HSE06 hybrid DFT gives a substitutional sulfur impurity at the nitrogen site neighboring a substitutional lithium impurity at the gallium site in α-gallium nitride (charge +1, spin 1, about Cs symmetry, nucleus: Ga with 4 N at 1.92 to 1.98 Å, 1.98 Å from the atom with the most spin, mean of 2 alike) an e²qQ/h for ⁶⁹Ga of 22.5 MHz, a quadrupole asymmetry parameter of 0.14, a Voronoi atomic spin population ρ of -0.001 electrons, a l = 0 projected spin population in the atom's PAW sphere of -0.005 electrons, a local p-channel spin population (PAW-sphere projection) of -0.005 electrons and a d-orbital spin population in the atom's PAW sphere of 0.011 electrons.